First-principles data

AM05 run on HfWO5 (Pm), +2.4% shear strain between [010] and [001] finished: electron effective mass = 0.68 electron masses